Calculations on a Zn atom (neighbours O at 1.93, 1.98, 2.09 and 2.17 Å; nearest metal In at 3.07 Å; 3.97 Å from the defect) at an O vacancy (charge +1; the missing O was bonded to 2 In, 1 Ga and 1 Zn; nearest metals Zn at 1.8 Å, In at 2.0 Å, Ga at 2.1 Å, In at 3.1 Å and Ga at 3.6 Å) in a-InGaZnO4 (cooling rate 3 K/ps) with r2SCAN (remark: not checked against measurements; a learned potential made the glass; it may ionize in a larger cell; the isotropic part lacks core polarization; this form is never the stable one in HSE06) yield an isotropic value of the ⁶⁷Zn hyperfine A tensor of 30.0 MHz, a smallest-magnitude principal component of the zinc-67 hyperfine interaction of 29.4 MHz, an intermediate-magnitude principal value of the ⁶⁷Zn hyperfine tensor of 29.5 MHz and a principal ⁶⁷Zn hyperfine coupling constant of largest magnitude of 31.1 MHz. Calculations on a Zn atom (neighbours O at 1.94, 1.98 and 2.05 Å; nearest metal Ga at 2.55 Å; 1.72 Å from the defect) at an O vacancy (charge +1; the missing O was bonded to 1 Ga and 2 Zn; nearest metals Ga at 1.6 Å, Zn at 1.7 Å, Zn at 2.6 Å, Ga at 3.0 Å and Zn at 3.7 Å) in amorphous multicomponent oxide with In, Ga and Zn cations in a mole ratio of 1:3:6 with HSE06 on r2SCAN geometries (remark: not checked against measurements; a learned potential made the glass; the isotropic part lacks core polarization; this form is never the stable one in HSE06) yield an isotropic value of the ⁶⁷Zn hyperfine A tensor of 318 MHz, a smallest-magnitude principal component of the zinc-67 hyperfine interaction of 303 MHz, an intermediate-magnitude principal value of the ⁶⁷Zn hyperfine tensor of 305 MHz and a principal ⁶⁷Zn hyperfine coupling constant of largest magnitude of 345 MHz. Calculations on a Zn atom (neighbours O at 1.95, 1.96, 2.00 and 2.14 Å; H at 1.67 Å; nearest metal Zn at 2.82 Å; 1.67 Å from the defect) at interstitial H (charge 0; as H on metal; nearest metals Zn at 1.7 Å, In at 2.2 Å, Zn at 2.4 Å, Zn at 2.6 Å and Zn at 3.2 Å) in amorphous multicomponent oxide with In, Ga and Zn cations in a mole ratio of 1:1:2 with r2SCAN (remark: a learned potential made the glass; the structure isn't a minimum in HSE06; the isotropic part lacks core polarization; this form is never the stable one in HSE06) yield an isotropic value of the ⁶⁷Zn hyperfine A tensor of -45.1 MHz, a smallest-magnitude principal component of the zinc-67 hyperfine interaction of -28.3 MHz, an intermediate-magnitude principal value of the ⁶⁷Zn hyperfine tensor of -38.7 MHz and a principal ⁶⁷Zn hyperfine coupling constant of largest magnitude of -68.4 MHz. Calculations on a Zn atom (neighbours O at 1.88, 1.96, 2.09 and 2.15 Å; nearest metal Zn at 2.66 Å; 4.24 Å from the defect) at interstitial H (charge 0; as H on metal; nearest metals Zn at 1.7 Å, Zn at 1.8 Å, Zn at 2.4 Å, Zn at 2.7 Å and Zn at 3.4 Å) in amorphous Ga-Zn oxide (Ga:Zn = 1:5) with HSE06 on r2SCAN geometries (remark: a learned potential made the glass; the structure isn't a minimum in HSE06; the isotropic part lacks core polarization; this form is never the stable one in HSE06) yield an isotropic value of the ⁶⁷Zn hyperfine A tensor of -5.9 MHz, a smallest-magnitude principal component of the zinc-67 hyperfine interaction of -3.7 MHz, an intermediate-magnitude principal value of the ⁶⁷Zn hyperfine tensor of -6.7 MHz and a principal ⁶⁷Zn hyperfine coupling constant of largest magnitude of -7.4 MHz. Calculations on a Zn atom (neighbours O at 1.90, 1.92 and 2.00 Å; nearest metal Ga at 2.63 Å; 4.88 Å from the defect) at an O vacancy holding one H (charge 0; as H on metal; the missing O was bonded to 1 Ga and 2 Zn; nearest metals Zn at 1.5 Å, Zn at 2.1 Å, Ga at 2.7 Å, Ga at 3.0 Å and Ga at 3.4 Å) in amorphous Ga-Zn oxide (Ga:Zn = 1:1) with LAK on r2SCAN geometries (remark: not checked against measurements; a learned potential made the glass; the isotropic part lacks core polarization; this form is never the stable one in HSE06) yield an isotropic value of the ⁶⁷Zn hyperfine A tensor of 162 MHz, a smallest-magnitude principal component of the zinc-67 hyperfine interaction of 147 MHz, an intermediate-magnitude principal value of the ⁶⁷Zn hyperfine tensor of 152 MHz and a principal ⁶⁷Zn hyperfine coupling constant of largest magnitude of 186 MHz. With r2SCAN, we obtain for a Zn atom (neighbours O at 1.96, 1.97, 1.99 and 2.06 Å; nearest metal Zn at 3.03 Å; 4.07 Å from the defect) at an O vacancy (charge +1; the missing O was bonded to 1 In, 1 Ga and 1 Zn; nearest metals In at 1.9 Å, Zn at 2.2 Å, Ga at 2.8 Å, Zn at 3.1 Å and Zn at 3.3 Å) in amorphous multicomponent oxide with In, Ga and Zn cations in a mole ratio of 1:1:4 (remark: not checked against measurements; a learned potential made the glass; it may ionize in a larger cell; the isotropic part lacks core polarization; this form is never the stable one in HSE06) an isotropic value of the ⁶⁷Zn hyperfine A tensor of 21.3 MHz, a smallest-magnitude principal component of the zinc-67 hyperfine interaction of 20.9 MHz, an intermediate-magnitude principal value of the ⁶⁷Zn hyperfine tensor of 21.0 MHz and a principal ⁶⁷Zn hyperfine coupling constant of largest magnitude of 22.1 MHz. Calculations on a Zn atom (neighbours O at 1.88, 1.95, 2.00 and 2.02 Å; nearest metal Ga at 2.56 Å; 3.62 Å from the defect) at an O vacancy holding one H (charge 0; as H on metal; the missing O was bonded to 1 Ga and 2 Zn; nearest metals Zn at 1.4 Å, Zn at 2.0 Å, Ga at 2.6 Å, Ga at 3.2 Å and Zn at 3.5 Å) in amorphous Ga-Zn oxide (Ga:Zn = 1:2) with HSE06 on r2SCAN geometries (remark: not checked against measurements; a learned potential made the glass; the isotropic part lacks core polarization; this form is never the stable one in HSE06) yield an isotropic value of the ⁶⁷Zn hyperfine A tensor of -5.9 MHz, a smallest-magnitude principal component of the zinc-67 hyperfine interaction of -5.8 MHz, an intermediate-magnitude principal value of the ⁶⁷Zn hyperfine tensor of -5.8 MHz and a principal ⁶⁷Zn hyperfine coupling constant of largest magnitude of -6.3 MHz. With HSE06 on r2SCAN geometries, we obtain for a Zn atom (neighbours O at 1.97, 2.02, 2.03 and 2.03 Å; nearest metal Zn at 2.69 Å; 5.11 Å from the defect) at an O vacancy (charge +1; the missing O was bonded to 1 In and 3 Zn; nearest metals Zn at 1.9 Å, Zn at 2.0 Å, Zn at 2.1 Å, In at 2.2 Å and Zn at 3.1 Å) in non-crystalline In-Zn oxide of metal composition In:Zn = 1:3 (remark: not checked against measurements; a learned potential made the glass; it may ionize in a larger cell; the isotropic part lacks core polarization; this form is never the stable one in HSE06) an isotropic value of the ⁶⁷Zn hyperfine A tensor of 9.7 MHz, a smallest-magnitude principal component of the zinc-67 hyperfine interaction of 9.3 MHz, an intermediate-magnitude principal value of the ⁶⁷Zn hyperfine tensor of 9.4 MHz and a principal ⁶⁷Zn hyperfine coupling constant of largest magnitude of 10.5 MHz. Calculations on a Zn atom (neighbours O at 1.95, 1.98, 2.01 and 2.06 Å; H at 1.88 Å; nearest metal Zn at 2.87 Å; 1.88 Å from the defect) at interstitial H (charge 0; as H on metal; nearest metals Zn at 1.8 Å, Zn at 1.9 Å, Zn at 2.6 Å, Ga at 2.6 Å and Zn at 3.0 Å) in amorphous In-Ga-Zn oxide (In:Ga:Zn = 2:1:3) with LAK on r2SCAN geometries (remark: a learned potential made the glass; the structure isn't a minimum in HSE06; the isotropic part lacks core polarization; this form is never the stable one in HSE06) yield an isotropic value of the ⁶⁷Zn hyperfine A tensor of -34.1 MHz, a smallest-magnitude principal component of the zinc-67 hyperfine interaction of -21.9 MHz, an intermediate-magnitude principal value of the ⁶⁷Zn hyperfine tensor of -36.7 MHz and a principal ⁶⁷Zn hyperfine coupling constant of largest magnitude of -43.7 MHz. With HSE06 on r2SCAN geometries, we obtain for a Zn atom (neighbours O at 1.91, 2.00 and 2.08 Å; nearest metal Ga at 2.77 Å; 3.38 Å from the defect) at an O vacancy holding one H (charge 0; as H on metal; the missing O was bonded to 3 Ga; nearest metals Ga at 1.8 Å, Ga at 1.9 Å, Ga at 2.8 Å, Ga at 2.9 Å and Zn at 3.4 Å) in non-crystalline Ga-Zn oxide of metal composition Ga:Zn = 5:1 (remark: not checked against measurements; a learned potential made the glass; the structure isn't a minimum in HSE06; the isotropic part lacks core polarization; this form is never the stable one in HSE06) an isotropic value of the ⁶⁷Zn hyperfine A tensor of 270 MHz, a smallest-magnitude principal component of the zinc-67 hyperfine interaction of 260 MHz, an intermediate-magnitude principal value of the ⁶⁷Zn hyperfine tensor of 261 MHz and a principal ⁶⁷Zn hyperfine coupling constant of largest magnitude of 289 MHz. With LAK on r2SCAN geometries, we obtain for a Zn atom (neighbours O at 1.93, 1.93 and 1.94 Å; H at 1.78 Å; nearest metal Zn at 3.07 Å; 1.78 Å from the defect) at interstitial H (charge 0; as H on metal; nearest metals Zn at 1.8 Å, Zn at 1.8 Å, In at 3.0 Å, In at 3.1 Å and Zn at 3.2 Å) in non-crystalline In-Zn oxide of metal composition In:Zn = 1:2 (remark: a learned potential made the glass; the structure isn't a minimum in HSE06; the isotropic part lacks core polarization; this form is never the stable one in HSE06) an isotropic value of the ⁶⁷Zn hyperfine A tensor of -32.8 MHz, a smallest-magnitude principal component of the zinc-67 hyperfine interaction of -15.4 MHz, an intermediate-magnitude principal value of the ⁶⁷Zn hyperfine tensor of -39.2 MHz and a principal ⁶⁷Zn hyperfine coupling constant of largest magnitude of -43.8 MHz. Calculations on a Zn atom (neighbours O at 1.90, 1.93 and 1.96 Å; nearest metal Zn at 2.97 Å; 1.92 Å from the defect) with the most spin in its sphere at an O vacancy (charge +1; the missing O was bonded to 4 Zn; nearest metals Zn at 1.8 Å, Zn at 1.8 Å, Zn at 1.9 Å, Zn at 2.1 Å and Ga at 3.4 Å) in amorphous multicomponent oxide with In, Ga and Zn cations in a mole ratio of 5:1:6 with HSE06 on r2SCAN geometries (remark: not checked against measurements; a learned potential made the glass; it may ionize in a larger cell; the isotropic part lacks core polarization; this form is never the stable one in HSE06) yield an isotropic value of the ⁶⁷Zn hyperfine A tensor of 154 MHz, a smallest-magnitude principal component of the zinc-67 hyperfine interaction of 144 MHz, an intermediate-magnitude principal value of the ⁶⁷Zn hyperfine tensor of 148 MHz and a principal ⁶⁷Zn hyperfine coupling constant of largest magnitude of 170 MHz.